HSE06 on r2SCAN geometries gives an O atom (bonded to 3 Ga; 2.74 Å from the defect) at an O vacancy (charge 0; the missing O was bonded to 3 Ga; nearest metals Ga at 1.4 Å, Ga at 1.6 Å, Ga at 2.0 Å, Ga at 2.8 Å and Zn at 3.1 Å) in amorphous Ga-Zn-O with Ga:Zn = 5:1 (remark: such values missed their lab check; a learned potential made the glass) a NQCC C_Q for ¹⁷O of 4.96 MHz.